BH3 adsorbed on Rh(211) precovered with 10.3 B per nm², 1.07 nm² cell
functional: optB88-vdW//rev-vdW-DF2
remark: the same calculation in rev-vdW-DF2 missed its lab check on clean surfaces
Ead (negative = bound): -2.40 eV
change in E_ads with respect to the pristine surface (positive = less strongly bound): 0.12 eV

monoclinic Ga2O3, (Si_Ga–Ca_Ga) defect complex, charge 0, on the Ga site with 6 O at 1.94 to 2.07 Å and the Ga site with 4 O at 1.84 to 1.87 Å, atom: Ca with 6 O at 2.20 to 2.30 Å, part of the defect
functional: HSE06 ΔSCF on r2SCAN geometries
remark: such values missed their lab check, which had only other elements
Ca 2p XPS chemical shift vs. Ca on the Ga site (q = -1): 0.58 eV

amorphous InGaZnO4 with 6.9 OH/nm², band of the Si-O stretch of O bonded to Ga and Si (mixed with the Ga-O stretch of O bonded to Ga and Si; one mode per cell) at the reacting site before the step O-H* + O-SiH2(NHtBu)* → (O)2SiH2* + tBuNH2 (earlier: SiH2(NHtBu)2 binds at O-H and loses NHtBu as tBuNH2), in-plane cell area of 1.2 nm²
functional: DFT (PBEsol)
remark: not checked against measurements; one small patch, and a learned potential made the glass; rough, from few k-points
infrared intensity per cell, sum of the two in-plane polarizations: 470 km/mol

(001)-oriented polar orthorhombic HfO2 (space group Pca2_1) between short-circuited (110)-oriented molybdenum electrodes, 8 cation planes thick, bcc Mo strained to fit the film, abrupt single-domain model, polarization counted from cubic fluorite, with 1/2 N added for each outermost cation at its top interface
functional: TASK on r2SCAN+rVV10 geometries
remark: not checked against measurements
ferroelectric modulation of the two-interface mean electron barrier (P↑ minus P↓): -0.31 eV

amorphous indium-gallium oxide (3:1 In:Ga), O atom (bonded to 2 In and 2 Ga; 3.22 Å from the defect) at an O vacancy (charge +2; the missing O was bonded to 2 In and 2 Ga; nearest metals Ga at 2.2 Å, Ga at 2.3 Å, In at 2.3 Å, In at 2.4 Å and Ga at 3.6 Å)
functional: LAK on r2SCAN geometries
remark: such values missed their lab check; a learned potential made the glass
nuclear quadrupole coupling constant C_Q of ¹⁷O: 3.02 MHz

BN (F-43m), Cl on N's site, neutral
functional: DFT (PBEsol)
remark: from a small supercell, whose images affect the defect strongly
d(Cl–B) to the closest B atom: 1.82 Å
spring constant for stretching between chlorine and the closest boron atom: 9.0 eV/Å²
chlorine–boron separation for the 2nd to 3rd closest neighbouring boron atoms: 1.83 Å
bond-stretching force constant between chlorine and each of its 2nd to 3rd closest boron atoms: 8.1 eV/Å²
Cl–B distance (4th nearest B atom): 2.20 Å
Cl–B stretching force constant for the 4th nearest B atom: 5.1 eV/Å²

(111)-oriented polar orthorhombic ZrO2 (space group Pca2_1) between short-circuited (0001)-oriented ruthenium electrodes, 6 cation planes thick, hcp Ru strained to fit the film, abrupt single-domain model, polarization counted from cubic fluorite, with 1 O removed for each outermost cation at its top interface
functional: PBEsol with a finer k-mesh on r2SCAN+rVV10 geometries
remark: not checked against measurements
areal energy difference ΔE/A (polarised up minus polarised down): 0.28 J/m²

low-cristobalite SiO2 (101) facet terminated by single silanols at 4.9/nm², N atom (in C7H14HfN3; bonded to H, N and Hf; accepting an H bond from O, donating an H bond to O) of the adsorbed product of the step O-Hf(C5H5)(NMe2)2* + N2H4 → O-Hf(C5H5)(NMe2)(NHNH2)* + HNMe2 (earlier: HfCp(NMe2)3 binds at O-H and loses NMe2 as HNMe2), at a coverage of 0.61/nm²
functional: r2SCAN on r2SCAN+rVV10 geometries
remark: the product may have lower forms
ground-state Bader charge of N: -0.94 e
Bader charge on N in the core-hole state, including the charge of the hole: -0.89 e
Bader electrons gained by the adsorbate upon core-hole creation (overestimates the charge transfer): 0.15